DFT results

HSE gives orthorhombic InLa<sub>3</sub>Te<sub>6</sub> [P2<sub>1</sub>2<sub>1</sub>2, No. 18] a calculated minimum direct band gap of 0.83 eV and a calculated SOC-corrected band gap of 0.56 eV.
r²SCAN predicts that cubic Ir<sub>4</sub>ThLu [F-43m, No. 216] has a calculated density of 17.90 g/cm³, a formation energy ΔE<sub>cp</sub> relative to the most competing phases of 20 meV per atom, a cohesive energy (E<sub>coh</sub>) of 7.32 eV per atom and a DOS at E<sub>F</sub> of 0.67 per eV per atom.